Simulation summary

crystal	case	theory	remark	avg. bond length (stretching bonds) [Å]	interatomic force constant along the bond axis, from the Cartesian Hessian [eV/Å²]
TMS-functionalized SiO2(101) (α-cristobalite, 2.4 OTMS and 2.4 OH per nm²)	band of the symmetric Si-C stretch of CH3 bonded to Si (one mode per cell) at the reacting site after the step O-H* + SiMe3(NMe2) → O-SiMe3* + HNMe2, 1.6 nm² supercell	r²SCAN+rVV10	one of several forms of this termination; the product may have lower forms	1.864	14.9